crystal  symmetry  theory  result
Pd3Hg7  Immm  r²SCAN  density 12.90 g/cm³; energy above competing phases 18 meV/atom; cohesive energy 1.70 eV/atom; states at Fermi level 0.38 per eV per atom
RhTaO4  Cmmm  r²SCAN  density 8.63 g/cm³; cohesive energy 6.27 eV/atom; states at Fermi level 0.038 per eV per atom
Mg3N6Te2  C2/m  r2SCAN+rVV10  density 5.46 g/cm³; energy above competing phases 486 meV/atom; cohesive energy 3.62 eV/atom
ThHfO4  C2/c  r²SCAN  density 9.69 g/cm³; energy above competing phases 52 meV/atom; cohesive energy 7.89 eV/atom
Zr3Ge  I-4  r²SCAN  density 6.79 g/cm³; energy above competing phases 25 meV/atom; cohesive energy 5.82 eV/atom; states at Fermi level 1.07 per eV per atom
In7P5Te3  R3m  r2SCAN+rVV10  density 5.20 g/cm³; energy above competing phases 33 meV/atom; cohesive energy 3.25 eV/atom
YPaO4  R-3m  r²SCAN  density 8.17 g/cm³; energy above competing phases 6 meV/atom; cohesive energy 7.63 eV/atom
MgSnO3  P21/c  r²SCAN  density 5.81 g/cm³; energy above competing phases 42 meV/atom; cohesive energy 4.97 eV/atom